Calculated properties

trigonal ordered Cd0.25Zn0.75O in P3m1, N on the O site (site 3 of 8), sublattice concentration 1/24 / PBE+D3 (remark: doubtful: the moment doesn't fit the electron count, so bands are partly filled on this k-mesh) / net spin moment of the cell: 0.753 μB / largest spin moment on one atom: 0.324 μB
trigonal LiCrAsBr in P3m1, neutral Cr vacancy defect, 36-atom supercell, elemental reference states / PET-OMat-S (machine-learned potential) / formation energy: 0.87 eV
monoclinic PtPd2NiSiGe3 in Pm / LAK / density of states within about 0.4 eV of the Fermi level: 0.259 states/eV per atom
4H-gallium selenide, nanosheet, 2 ML / r2SCAN+D3(BJ) / electron affinity: 3.66 eV; vs experiment: GaSe (phase not stated): electron affinity 3.35 eV
hexagonal TaMoS4 in P-6m2 / PBE+D3(BJ) / lattice constant a: 3.229 Å / lattice constant c: 11.99 Å
Pr2TiAlO6 in R-3 / PBE / longitudinal speed of sound in a polycrystal: 6.113 km/s / transverse speed of sound in a polycrystal: 3.231 km/s / elastic Debye temperature: 476.1 K
rhombohedral NaBiTe2 in R-3m, (11-20) face, 9.0 Å thick film / PBE / surface energy: 0.27 J/m2
MgCdTe2 in P3m1, Bi substituting for Te (next to 3 Cd and 1 Mg), 1 in 18 / revTPSS (remark: doubtful: the moment doesn't fit the electron count, so bands are partly filled on this k-mesh) / net spin moment of the cell: 0.756 μB / largest spin moment on one atom: 0.192 μB
monoclinic Li2N2S3O3 in C2 / LDA / formation energy: -0.68 eV/atom
LiAlO2 in P41212 / PBE / lattice constant a: 5.229 Å / lattice constant c: 6.303 Å; vs experiment: a = 5.169, c = 6.268 Å (γ)
ZnS in P3m1, Al substituting for Zn, 1 in 18 / PBE / lattice constant a: 3.868 Å / lattice constant c: 6.329 Å / mean distance from the doped site to its 4 nearest neighbours: 2.309 Å / change in volume per atom: 1.508 %
MgZn4O5 in C2/m, Ni substituting for Zn (site 1 of 2), 1 in 12 / LDA / net spin moment of the cell: 2 μB / largest spin moment on one atom: 1.481 μB
trigonal CaMg2Sb2 in P-3m1, (0001) face, 7.5 Å thick film / PBEsol / ionization energy: 4.02 eV
B2 CoFe / PBE (remark: doubtful) / density of states within about 0.4 eV of the Fermi level: 0.693 states/eV per atom / spin polarisation near the Fermi level: -56.19 %
ZrWN2 in P-6m2, (11-20) surface, 3.6 Å film / PBEsol / work function: 3.11 eV
triclinic BiSb3SeTe5 in P1, I on the Te site (next to 1 Bi and 5 Sb), sublattice concentration 1/15 / PBEsol / lattice constant a: 4.271 Å / lattice constant b: 7.457 Å / lattice constant c: 10.21 Å / mean distance from the doped site to its 6 nearest neighbours: 3.284 Å / change in volume per atom: 1.074 %